Calculated properties

[PBEsol] Co4Ni (C2/m, no. 12), (100) surface plane, thickness t = 3.5 Å: mean NN distance = 2.340 angstrom, z_max − z_min of the slab's atomic positions = 2.603 angstrom, minimum nearest-neighbour distance = 2.325 angstrom
[r²SCAN] V2Pd3 (I4/mmm, no. 139), (110) surface plane, thickness t = 3.8 Å: mean NN distance = 2.483 angstrom, z_max − z_min of the slab's atomic positions = 1.927 angstrom, minimum nearest-neighbour distance = 2.417 angstrom
[r²SCAN] Zr6B2CS3 (C2/m, no. 12), (100) surface plane, thickness t = 15.0 Å: mean NN distance = 2.406 angstrom, z_max − z_min of the slab's atomic positions = 13.10 angstrom, minimum nearest-neighbour distance = 2.255 angstrom
[r²SCAN] YAlC (Cmcm), (110) surface, 9.7 Å film: mean NN distance = 2.127 angstrom, z_max − z_min of the slab's atomic positions = 8.795 angstrom, minimum nearest-neighbour distance = 1.959 angstrom
[r²SCAN] HfCo2B2 (I4/mmm), (100) surface, 5.1 Å film: mean NN distance = 2.070 angstrom, z_max − z_min of the slab's atomic positions = 3.409 angstrom, minimum nearest-neighbour distance = 1.788 angstrom
[r²SCAN] VGa3 (I4/mmm, no. 139), (100) surface plane, thickness t = 3.7 Å: mean NN distance = 2.728 angstrom, z_max − z_min of the slab's atomic positions = 2.236 angstrom, minimum nearest-neighbour distance = 2.720 angstrom
[r²SCAN] UWC2 (Pnma, no. 62), (001) surface plane, thickness t = 5.5 Å: mean NN distance = 2.062 angstrom, z_max − z_min of the slab's atomic positions = 4.798 angstrom, minimum nearest-neighbour distance = 1.988 angstrom
[PBEsol] MnAu8Cu2, (110) film, about 8 Å thick (on the ordered crystal's own axes), with Hg for the outermost Au: mean NN distance = 2.661 angstrom, vertical distance between the top and bottom atoms = 7.548 angstrom, minimum distance d_min from a substitution site to any atom in the rest of the slab = 2.804 angstrom
[r²SCAN] TaRh (P2/m), (001) surface, 4.5 Å film: mean NN distance = 2.622 angstrom, z_max − z_min of the slab's atomic positions = 2.608 angstrom, minimum nearest-neighbour distance = 2.622 angstrom
[r²SCAN] Ga3Al2P2Sb3 (Cm, no. 8), (010) surface plane, thickness t = 6.2 Å: mean NN distance = 2.437 angstrom, z_max − z_min of the slab's atomic positions = 4.871 angstrom, minimum nearest-neighbour distance = 2.319 angstrom
[r²SCAN] ZnTe (F-43m), (110) surface, 12.8 Å film: mean NN distance = 2.611 angstrom, z_max − z_min of the slab's atomic positions = 11.21 angstrom, minimum nearest-neighbour distance = 2.585 angstrom
[r²SCAN] YRuO4 (P21/c, no. 14), (001) surface plane, thickness t = 3.6 Å: mean NN distance = 1.888 angstrom, z_max − z_min of the slab's atomic positions = 2.975 angstrom, minimum nearest-neighbour distance = 1.788 angstrom
[HSE06] Ga6P5Sb (Cm, no. 8), (010) surface plane, thickness t = 5.9 Å: mean NN distance = 2.323 angstrom, z_max − z_min of the slab's atomic positions = 4.278 angstrom, minimum nearest-neighbour distance = 2.234 angstrom
[PBEsol] Nb2VC2, film, in (001) orientation,, thickness t ≈ 11 Å (ordered-cell indices), Cr substitution at the outermost V sites: mean NN distance = 2.007 angstrom, vertical distance between the top and bottom atoms = 9.592 angstrom, minimum distance d_min from a substitution site to any atom in the rest of the slab = 1.860 angstrom
[r²SCAN] Pt5Ge2 (C2/c, no. 15), (100) surface plane, thickness t = 10.7 Å: mean NN distance = 2.442 angstrom, z_max − z_min of the slab's atomic positions = 8.822 angstrom, minimum nearest-neighbour distance = 2.431 angstrom
[r²SCAN] AgCu4Al3 (P3m1, no. 156), (11-20) surface plane, thickness t = 5.5 Å: mean NN distance = 2.480 angstrom, z_max − z_min of the slab's atomic positions = 4.360 angstrom, minimum nearest-neighbour distance = 2.381 angstrom
[r²SCAN] YAuO (P4/nmm, no. 129), (100) surface plane, thickness t = 5.7 Å: mean NN distance = 2.402 angstrom, z_max − z_min of the slab's atomic positions = 3.905 angstrom, minimum nearest-neighbour distance = 2.155 angstrom
[r²SCAN] FeSbSe (P21/c, no. 14), (010) surface plane, thickness t = 9.0 Å: mean NN distance = 2.362 angstrom, z_max − z_min of the slab's atomic positions = 7.928 angstrom, minimum nearest-neighbour distance = 2.263 angstrom
[PBEsol] Fe8Pt (I4/mmm, no. 139), (100) surface plane, thickness t = 12.8 Å: mean NN distance = 2.416 angstrom, z_max − z_min of the slab's atomic positions = 11.39 angstrom, minimum nearest-neighbour distance = 2.355 angstrom
[r²SCAN] Sc3Ru2Ir (P-3m1, no. 164), (10-10) surface plane, thickness t = 3.9 Å: mean NN distance = 2.491 angstrom, z_max − z_min of the slab's atomic positions = 3.128 angstrom, minimum nearest-neighbour distance = 2.357 angstrom
[HSE06] Ba2Se3 (P-1, no. 2), (010) surface plane, thickness t = 9.8 Å: mean NN distance = 2.833 angstrom, z_max − z_min of the slab's atomic positions = 8.495 angstrom, minimum nearest-neighbour distance = 2.425 angstrom
[PBEsol] Mg2LaZn2, film, in (100) orientation,, thickness t ≈ 9 Å (ordered-cell indices), Ce substitution at the outermost La sites: mean NN distance = 2.711 angstrom, vertical distance between the top and bottom atoms = 6.454 angstrom, minimum distance d_min from a substitution site to any atom in the rest of the slab = 3.038 angstrom
[r²SCAN] La2IrPd (Fm-3m), (110) surface, 7.6 Å film: mean NN distance = 3.025 angstrom, z_max − z_min of the slab's atomic positions = 5.146 angstrom, minimum nearest-neighbour distance = 2.879 angstrom
[r²SCAN] Hf4In2BN (P-3m1, no. 164), (10-10) surface plane, thickness t = 14.4 Å: mean NN distance = 2.454 angstrom, z_max − z_min of the slab's atomic positions = 13.34 angstrom, minimum nearest-neighbour distance = 2.158 angstrom
[r²SCAN] AlB2-type MgB2 (P6/mmm), (10-11) surface, 12.7 Å film: mean NN distance = 1.951 angstrom, z_max − z_min of the slab's atomic positions = 11.02 angstrom, minimum nearest-neighbour distance = 1.623 angstrom
[r²SCAN] CdHg2SeTe2 (Imm2), (100) surface, 6.8 Å film: mean NN distance = 2.719 angstrom, z_max − z_min of the slab's atomic positions = 5.086 angstrom, minimum nearest-neighbour distance = 2.610 angstrom
[r²SCAN] TaMn (Pm-3m, no. 221), (110) surface plane, thickness t = 12.8 Å: mean NN distance = 2.587 angstrom, z_max − z_min of the slab's atomic positions = 10.76 angstrom, minimum nearest-neighbour distance = 2.502 angstrom
[PBEsol] Ta2NbCo9 (R-3m), (0001) surface, 12.3 Å film: mean NN distance = 2.471 angstrom, z_max − z_min of the slab's atomic positions = 10.26 angstrom, minimum nearest-neighbour distance = 2.416 angstrom
[r²SCAN] CoCu4 (R-3m), (10-11) surface, 8.6 Å film: mean NN distance = 2.451 angstrom, z_max − z_min of the slab's atomic positions = 8.008 angstrom, minimum nearest-neighbour distance = 2.393 angstrom
[rVV10] TaSnS4 (C2/m, no. 12), 2D form, 1L: mean NN distance = 2.498 angstrom, vertical distance between the top and bottom atoms = 2.930 angstrom, a-axis lattice constant = 3.608 angstrom, cell length b = 6.595 angstrom
[HSE06] GeO2 (C2/m, no. 12), (110) surface plane, thickness t = 11.3 Å: mean NN distance = 1.818 angstrom, z_max − z_min of the slab's atomic positions = 10.97 angstrom, minimum nearest-neighbour distance = 1.733 angstrom
[HSE06] low-temperature orthorhombic NaCN (Pmmn, no. 59), (001) surface plane, thickness t = 4.9 Å: mean NN distance = 1.564 angstrom, z_max − z_min of the slab's atomic positions = 3.336 angstrom, minimum nearest-neighbour distance = 1.169 angstrom